Calculations on TiGeTe4 (Cmc2_1) with vdW-DF3-opt2 yield a magnetic moment of 0.00 Bohr magnetons per atom.
Calculations on TaInSe2 (P-6m2) with r²SCAN+rVV10 yield a magnetic moment of 0.00 Bohr magnetons per atom.
With r²SCAN+rVV10, we obtain for Ta2ZrN (P4/nmm) a magnetic moment of 0.00 Bohr magnetons per atom.
Calculations on ZrHf5N6 (C2/m) with r2SCAN yield a magnetic moment of 0.00 Bohr magnetons per atom.